Task: estimate the r2SCAN result for Tl₂Ti(IO₃)₆ in R3̄, rhombohedral.
Answer: calculated lowest direct bandgap including spin-orbit interaction 2.87 eV

Q: What does r²SCAN+rVV10 give for Sr₂Bi₂Se₅ in P3̄m1, trigonal?
A: The calculated lowest direct bandgap including spin-orbit interaction is 0.38 eV.

Task: estimate the r²SCAN+rVV10 result for HgIn₂TeS₃ in P1, triclinic.
Answer: calculated lowest direct bandgap including spin-orbit interaction 1.14 eV

Q: What does r2SCAN give for MgThUO₆ in P3̄1c, trigonal?
A: The calculated lowest direct bandgap including spin-orbit interaction is 1.92 eV.

Task: estimate the r2SCAN result for LaAcNb2O8 in I-4.
Answer: calculated lowest direct bandgap including spin-orbit interaction 4.76 eV

Q: What does r²SCAN+rVV10 give for Sr₇TeI₁₂ in R3̄, rhombohedral?
A: The calculated lowest direct bandgap including spin-orbit interaction is 3.79 eV.

Task: estimate the r²SCAN+rVV10 result for KGeI2Cl in P21/m.
Answer: calculated lowest direct bandgap including spin-orbit interaction 3.02 eV

Task: estimate the r2SCAN result for Rb2Pd(IO3)6 in R-3.
Answer: calculated lowest direct bandgap including spin-orbit interaction 2.24 eV

Q: What does r2SCAN give for SrPt₃O₆ in Cmmm, orthorhombic?
A: The calculated lowest direct bandgap including spin-orbit interaction is 0.13 eV.

Q: What does r²SCAN+rVV10 give for Y₃SI₇ in P3m1, trigonal?
A: The calculated lowest direct bandgap including spin-orbit interaction is 2.50 eV.

Q: What does r²SCAN+rVV10 give for BaYAuSe₃ in P2₁/m, monoclinic?
A: The calculated lowest direct bandgap including spin-orbit interaction is 0.66 eV.

Task: estimate the r²SCAN+rVV10 result for Tl₃Bi₂I₉ in P2₁/c, monoclinic.
Answer: calculated lowest direct bandgap including spin-orbit interaction 1.55 eV

Task: estimate the r²SCAN+rVV10 result for ZnIr₂Te₄ in Fd3̄m, cubic.
Answer: calculated lowest direct bandgap including spin-orbit interaction 0.61 eV

Q: What does r2SCAN give for NaCuThS₃ in Cmcm, orthorhombic?
A: The calculated lowest direct bandgap including spin-orbit interaction is 2.19 eV.

Q: What does r²SCAN+rVV10 give for CsPbCuS₂ in P2/c, monoclinic?
A: The calculated lowest direct bandgap including spin-orbit interaction is 0.96 eV.

Task: estimate the r²SCAN+rVV10 result for Na2Pb2US6 in C2/m.
Answer: calculated lowest direct bandgap including spin-orbit interaction 0.75 eV

Task: estimate the r2SCAN result for BiSbO4 in P21/c.
Answer: calculated lowest direct bandgap including spin-orbit interaction 2.15 eV

Task: estimate the r2SCAN result for BiCuO₂ in Immm, orthorhombic.
Answer: calculated lowest direct bandgap including spin-orbit interaction 0.84 eV

Q: What does r²SCAN+rVV10 give for BaAu₂GeSeS₃ in P1, triclinic?
A: The calculated lowest direct bandgap including spin-orbit interaction is 1.03 eV.

Q: What does r2SCAN give for Ca₃MgSn₂ in Ibam, orthorhombic?
A: The calculated lowest direct bandgap including spin-orbit interaction is 0.46 eV.

Q: What does r2SCAN give for Hf3Pd4Bi2Sb2 in I-42m?
A: The calculated lowest direct bandgap including spin-orbit interaction is 1.01 eV.

Q: What does r²SCAN+rVV10 give for HgGeF₅ in P1̄, triclinic?
A: The calculated lowest direct bandgap including spin-orbit interaction is 3.38 eV.

Q: What does r²SCAN+rVV10 give for LiCuSn₂Cl₆ in R3, rhombohedral?
A: The calculated lowest direct bandgap including spin-orbit interaction is 2.20 eV.

Q: What does r²SCAN+rVV10 give for SrPbTe2 in P4/mmm?
A: The calculated lowest direct bandgap including spin-orbit interaction is 0.42 eV.